Computed values

- TiSi2 (Fddd), C54 structure, axes b < a < c, in tension along [011], other stresses relaxed: DFT (r2SCAN) (remark: past the first instability in r2SCAN) lowest phonon frequency at 12.5% tensile strain (small-supercell wavevectors, translational modes excluded, negative if imaginary) 1.92 THz, lowest phonon frequency at 15% tensile strain (small-supercell wavevectors, translational modes excluded, negative if imaginary) -1.77 THz
- RuO(PhEt) adsorbed on Ru(10-11), PhEt: ethylbenzene: rev-vdW-DF2 (remark: this method missed its lab check) formation energy ΔEf with respect to solid ruthenium and gaseous CH4, H2O and H2 5.39 eV
- NiSi (Pnma), Sn on Ni's site: LAK + defect scattering theory (remark: not checked against measurements; may not be converged with the cell's size) Tr(Δρ0)/(3c) (c → 0) 16.2 μΩ cm per at.%
- excess Cu atom in non-crystalline GeS2, net charge -1, mean of per-cell minimum-energy sites: DFT (r2SCAN) (remark: this method missed its lab check; a learned potential made the glass; the guest binds to a flaw of the glass in some cells) nearest-neighbor distance of Cu 2.21 Å
- SiO2 on (001)-oriented Si, Si dangling bond (backed by three Si, a model of the Pb1 centre) near the interface, 0.6 Å into the Si from interface 2, total charge 0, reaction: Si-H + HF → Si-F + H2: HSE06 + transition-state theory with a kT/h prefactor (remark: one path at one site in one model; not checked against measurements) common logarithm of the forward rate coefficient in s⁻¹, with zero-point correction, at 125 °C -6.0, common logarithm of the forward rate coefficient in s⁻¹, with zero-point correction, at 400 °C 1.9
- an O vacancy with added 2 H near the interface of amorphous Al2O3 on bixbyite In2O3(001), 1.2 Å into the amorphous Al2O3 from interface 1: hybrid DFT (HSE06) (remark: one site in one model; the passivant doesn't stay bonded at the defect; its depth differs with its charge) spin-only total magnetic moment of the supercell, charge state +4 0.00 μB
- layered hexagonal (held flat) AlN with In on 33.3% of the cation sites, clamped to the wurtzite phase's (0001) plane at +3% biaxial strain, one quasi-random Al32In16N48 cell: r²SCAN+rVV10 (remark: not checked against measurements) film energy relative to the wurtzite-type film 333.6 meV per formula unit
- an intermediate of the gas-phase ligand exchange Ni(tmeda)Cl2 + AlH3 → NiH(tmeda)Cl + AlH2Cl, triplet, with both the old and the new bonds; tmeda: tetramethylethylenediamine: ωB97X-D3(BJ) distance between the Al and Cl atoms that become bonded in the reaction 2.21 Å, Mayer bond order (MBO) of the Al–Cl bond created during the reaction 0.80
- otherwise clean Si (001)-2×1 surface with +1.5% in-plane lattice strain, reaction H* + H* → H2(g) (recombinative desorption) at the two atoms of one dimer (Si-H and Si-H), 2.44 nm² supercell: transition-state theory on rev-vdW-DF2//r²SCAN+rVV10 (remark: r2SCAN+rVV10 missed its lab check on barriers) log10(k/s⁻¹) at 400 °C -3.3, log10(k/s⁻¹) at 600 °C 0.5, log10(k/s⁻¹) at 800 °C 3.0, log10(k/s⁻¹) at 1000 °C 4.7
- bare W(110), MoF6 adsorbed, 1.13 nm² cell, gas at 10 Pa: transition-state theory on rev-vdW-DF2//r²SCAN+rVV10 (remark: this method missed its lab check on desorption) log10(θ) at adsorption-desorption equilibrium for the intact molecule, 250 °C, reactions ignored 0.0
- NbSi2(s) formation via NbCl5(g) + 13/12 Si3H8(g) → NbSi2(s) + 5/4 SiCl4(g) + 13/3 H2(g): CCSD(T) with measured sublimation enthalpies and rev-vdW-DF2's formation energy of the solid ΔH_298K for the reaction -3.97 eV
- solid Ga(thf)Cl3, molecular crystal, sp. gr. P21/m, Z(primitive) = 2: rev-vdW-DF2 (remark: this method missed its lab check on differences between like compounds) ZPE correction to the sublimation energy -2.1 kJ mol⁻¹